We ran r2SCAN on Na2HfF6 in P-3m1 and found that its net magnetic moment is 0.00 μB/atom.
We ran r2SCAN+rVV10 with independent particles and HSE06's gap on LaSbN2 in C2/c and found that its electronic permittivity by independent particles is 9.53, its spread of the onset of absorption between polarisations is 0.40 eV, its limiting solar efficiency of a film 500 nm thick is 13.8 % and its absorption coefficient at 589 nm is 3.80 per μm.